First-principles data

Sr2OSe [R-3m, #166], lattice fixed to that of Sr2OTe
functional: r2SCAN meta-GGA
calculated E_gap: 2.3 eV

ordered In0.5Ga0.5S [R3m, #160]
functional: PBE+D3(BJ)
electron band mass: 0.17 m_e

Sn5CdO6 [Pmm2, #25], biaxially strained by +1% in the (001) plane
functional: PBE+D3(BJ)
average volume per atom: 17 Å3/atom

TiZr2TaSe8 [C2/m, #12]
functional: r2SCAN meta-GGA
remark: doubtful: the average over energy may be far from the value at the Fermi level itself, and can even change the other way
DOS near EF (about ±0.4 eV): 0.306 states/eV per atom

ThRh2Si2 [I4/mmm], +1.2% biaxial strain in the (100) plane
functional: PET-OMat-S (machine-learned potential)
average volume per atom: 17 Å3/atom

α-manganese monotelluride [P6_3/mmc, #194]
functional: PBE+rVV10L
average band velocity magnitude at EF: 2.869 10⁵ m/s
maximum site-projected spin moment: 3.941 μ_B
measured: ordered moment 5 μB (NiAs type, for Mn)

V2NbCN2 [Pm, #6]
functional: MACE-MPA-0 (machine-learned potential)
lowest zone-center optical phonon frequency (negative if imaginary): 49.17 cm^-1

HfZr2N3 [C2/m, #12]
functional: DFT (PBE)
remark: doubtful: it includes the strain energy of another functional's geometry
configurational energy relative to the ordered C2/m structure containing 44% unlike pairs: 1.971 meV/atom

NaBiSn2O6 [P4mm, #99], under an applied pressure of 1.5 GPa
functional: DFT (PBE)
electron band mass: 0.27 m_e

Ti2VMoN2 [Imm2]
functional: r2SCAN meta-GGA
DOS near EF (about ±0.2 eV): 0.649 states/eV per atom

K2Fe21C6 [Fm-3m, #225]
functional: DFT (PBE)
maximum site-projected spin moment: 2.490 μ_B

half-Heusler ScPdSb, biaxially strained by +1.5% in the (110) plane
functional: DFT (PBEsol)
remark: without LO-TO splitting
highest Γ-point phonon frequency: 215 cm^-1

Mn2Fe5Pt [Amm2, #38]
functional: DFT (PBE)
net magnetic moment μ: 1.9 Bohr magnetons per atom

ordered AlAs0.75Sb0.25 [P3m1, #156]
functional: PBE+D3
average volume per atom: 25 Å3/atom

W3ZrSe8 [P-6m2, #187]
functional: r2SCAN meta-GGA
remark: doubtful: it includes the strain energy of another functional's geometry
E_form: -0.7 eV/atom

BaNi2P2 [I4/mmm, #139], biaxially strained by +1% in the (001) plane
functional: DFT-LDA
calculated E_gap: 0.0 eV
measured: unstrained BaNi2P2 (122 type, I4/mmm): band gap 0 eV (a metal, no gap)

epsilon-Au3In
functional: r2SCAN meta-GGA
DOS near EF (about ±0.2 eV): 0.292 states/eV per atom

CuAu-ordered InGaSb2 [P-4m2]
functional: DFT (PBE)
remark: doubtful: the run may have ended in a false, metastable or unconverged electronic or spin state
G_VRH: 21.44 GPa
VRH-averaged elastic modulus E: 54.63 GPa
c11: 69.47 GPa
c12: 21.26 GPa
Poisson's ratio (Hill): 0.274
empirically estimated Vickers hardness: 3.238 GPa

cubic Mn3Ga [Fm-3m, #225]
functional: WC
remark: not the ground state
net magnetic moment μ: 0.7 Bohr magnetons per atom
measured: Mn3Ga (cubic D0_3, Fm-3m): saturation moment per atom 0.133 μB (film, 300 K, on V-buffered MgO, possible atomic disorder)

MgCdSiGeO6 [R3, #146]
functional: HSE06@PBE
calculated Eg (direct): 4.495 eV

GeBi3InTe7 [P3m1, #156], under an applied pressure of 3 GPa
functional: rVV10
a-axis length: 4.347 Å
cell parameter along the c axis: 23.30 Å
density: 7.435 g cm⁻³
average distance from each atom to its closest neighbor: 3.043 Å
shortest Ge–neighbor distance in the first coordination shell: 2.987 Å
distance from Ge to its farthest first-shell neighbor: 3.011 Å

Sb2SSeI2 [P21/m], -1.6% uniaxial strain along [001]
functional: PBE+D3(BJ)
a-axis length: 8.561 Å
lattice constant b: 4.100 Å
cell parameter along the c axis: 10.10 Å
density: 5.701 g cm⁻³
average distance from each atom to its closest neighbor: 2.762 Å
shortest S–neighbor distance in the first coordination shell: 2.510 Å

TlMnO3 [R3c, #161]
functional: PET-OMat-S (machine-learned potential)
average volume per atom: 12 Å3/atom

Hf2Zr3CN4 [R-3m], -0.5% biaxial strain in the (0001) plane
functional: DFT (PBEsol)
average volume per atom: 12 Å3/atom

Tl3BiF6 [Fm-3m], at 0.5 GPa
functional: DFT (PBE)
calculated E_gap: 1.8 eV

orthorhombic dibarium silicate [Pnma, #62]
functional: r2SCAN meta-GGA
E_form: -3.3 eV/atom
measured: formation enthalpy -2272.3 kJ/mol, or -3.3644 eV/atom (orthorhombic, 298 K)

PbHg2Zn2S5 [Imm2, #44], lattice fixed to that of CdHg2Zn2S5
functional: DFT (PBE)
electron band mass: 0.44 m_e

wurtzite MgSe [P63mc]
functional: r2SCAN meta-GGA
average volume per atom: 26 Å3/atom

W3S5Te, atomically thin sheet, in-plane strain: +1.5%, biaxial
functional: DFT (PBEsol)
remark: doubtful
IP: 5.1 eV

NbTi3O8 [C2/m, #12], biaxially strained by -1.2% in the (100) plane
functional: GFN1-xTB (tight binding)
average volume per atom: 9 Å3/atom

ordered Ge0.125Si0.875 [I-42m, #121], biaxially strained by -0.5% in the (001) plane
functional: Tersoff (force field)
average volume per atom: 20 Å3/atom

ordered AlP0.5As0.5 [P3m1, #156], biaxially strained by +1.5% in the (0001) plane
functional: r2SCAN meta-GGA
static dielectric constant: 10